{"formula": "HfTiMo2N4", "sg": "C2/m", "xc": "r2SCAN meta-GGA", "shortest interatomic distance [Å]": 2.140}
{"formula": "HfNb2Ti3C6", "sg": "No. 12", "case": "neutral point defect V_Ti (site 1 of 2), supercell size: 36 atoms", "xc": "r2SCAN meta-GGA", "average outward displacement of the defect's nearest neighbors [Å]": 0.084, "maximum host-atom displacement Δr_max [Å]": 0.102}
{"formula": "NbWAl6", "sg": "No. 12", "case": "(010) surface plane, thickness t = 7.7 Å", "xc": "r2SCAN meta-GGA", "workfunction [eV]": 4.46}
{"formula": "Be2ZnTe3", "sg": "No. 9", "case": "point defect Al_Zn, sublattice concentration 1/6", "xc": "HSE06 hybrid DFT", "theoretical widest DOS gap near the Fermi level EF [eV]": 2.487, "theoretical energy gap between occupied and unoccupied states [eV]": 0.000}
{"formula": "Pt2In3", "sg": "No. 164", "case": "point defect Tl_In (11-fold site), sublattice concentration 1/18", "xc": "r2SCAN meta-GGA", "substitution energy E_sub [eV]": 1.03}
{"formula": "Ca2Cu3InGa4", "sg": "No. 115", "xc": "optPBE-vdW", "electronic density of states near the Fermi level (within about 0.4 eV) [states/eV per atom]": 0.392}
{"formula": "BaMgSi", "sg": "No. 62", "case": "(010) surface plane, thickness t = 11.9 Å", "xc": "HSE06 hybrid DFT", "ionization potential (IP) [eV]": 3.09}
{"formula": "Zr6Ti12O", "sg": "R-3m", "case": "(0001) surface, 9.6 Å film", "xc": "r2SCAN meta-GGA", "electronic density of states near the Fermi level (within about 0.2 eV) [states/eV per atom]": 1.568}
{"formula": "Ti2In2N", "sg": "No. 166", "case": "neutral point defect O_i, 35-atom cell, chemical potentials of the pure elements", "xc": "HSE06 hybrid DFT", "remark": "doubtful: it includes the strain energy of another functional's geometry", "E_form [eV]": -2.52}
{"formula": "CoIn2", "sg": "No. 140", "xc": "r2SCAN meta-GGA", "remark": "doubtful: it includes the strain energy of another functional's geometry", "E_form [eV per atom]": 0.06}
{"formula": "Mg2PbF6", "sg": "No. 162", "case": "(11-20) surface plane, thickness t = 10.6 Å", "xc": "GGA-PBEsol", "EA [eV]": 2.48}
{"formula": "NiCu3Al", "sg": "No. 160", "case": "(11-20) surface plane, thickness t = 5.2 Å", "xc": "GGA-PBEsol", "average nearest-neighbour interatomic distance [Å]": 2.409, "vertical distance between the film's topmost and bottommost nuclei [Å]": 4.275, "shortest interatomic distance [Å]": 2.327}
{"formula": "CaZn2GaSi", "sg": "I-4m2", "case": "Pb substituting for Ga, 1 in 5", "xc": "N12", "remark": "doubtful: it includes the strain energy of another functional's geometry", "substitution energy E_sub [eV]": 1.34}
{"formula": "Pt3Au", "sg": "Pmmm", "case": "(110) surface, 11.4 Å film", "xc": "HSE06 hybrid DFT", "theoretical electronic band gap [eV]": 0.00}
{"formula": "SrPd3Au2", "sg": "No. 191", "case": "neutral point defect Sr_i, 36-atom cell, chemical potentials of the pure elements", "xc": "r2SCAN+SOC", "remark": "doubtful: it includes the strain energy of another functional's geometry", "E_form [eV]": 0.02}
{"formula": "MoPt", "sg": "P4/mmm", "case": "(101) surface, 4.5 Å film", "xc": "PBEsol+DMFT", "largest screened d-shell local moment in the paramagnetic phase [μ_B]": 0.208, "largest instantaneous d-electron local moment [μ_B]": 1.824, "mass enhancement m*/m": 1.132}
{"formula": "LaCoSi3", "sg": "I4mm", "case": "(100) surface, 6.2 Å film", "xc": "r2SCAN meta-GGA", "workfunction [eV]": 3.92}
{"formula": "InGe6Te8", "sg": "No. 148", "case": "atomically thin sheet, 1 monolayer", "xc": "DFT-LDA", "electronic density of states near the Fermi level (within about 0.2 eV) [states/eV per atom]": 0.786}
{"formula": "CoMgIn3", "sg": "No. 221", "xc": "mBEEF", "electronic density of states near the Fermi level (within about 0.4 eV) [states/eV per atom]": 0.458}
{"formula": "Zr6VSb2", "sg": "No. 157", "case": "neutral point defect H_i, supercell size: 27 atoms", "xc": "MS1", "electronic density of states near the Fermi level (within about 0.4 eV) [states/eV per atom]": 0.830}
{"formula": "HgZn6S5Se2", "sg": "No. 160", "case": "neutral point defect V_Zn (site 4 of 6), supercell size: 42 atoms", "xc": "r2SCAN meta-GGA", "average outward displacement of the defect's nearest neighbors [Å]": 0.013, "maximum host-atom displacement Δr_max [Å]": 0.121}
{"formula": "Sn2Sb2STe4", "sg": "No. 164", "case": "point defect Hg_Sb, sublattice concentration 1/8", "xc": "HSE06 hybrid DFT", "theoretical widest DOS gap near the Fermi level EF [eV]": 0.592, "theoretical energy gap between occupied and unoccupied states [eV]": 0.000}
{"formula": "FeRuPd6Ni4", "sg": "C2/m", "xc": "GGA-PBEsol", "remark": "doubtful: it relaxed to a cell whose proportions differ from the given one's by over 8%", "average volume per atom [A^3/atom]": 13.0}
{"formula": "ScTaAl4", "sg": "No. 216", "case": "neutral point defect Sc_Al, 24-atom cell, chemical potentials of the pure elements", "xc": "OFR2", "E_form [eV]": 1.48}